DFT results

Task: estimate the DFT-LDA result for AlS2 (P-1) (remark: doubtful: it relaxed to a cell whose proportions differ from the given one's by over 8%).
Answer: volume 20.5 Å³/atom

Q: What does DFT-LDA give for orthorhombic MgZnO2 (Pna2_1)?
A: The volume is 11.6 Å³/atom.